Computed values

At the r2SCAN level, CuTiGe (space group P6$_{3}$mc) shows a volume of 14.3 Å³/atom. At the r2SCAN+rVV10 level, PtNi$_{2}$Te$_{3}$S$_{3}$ (space group R3) shows a volume of 19.4 Å³/atom.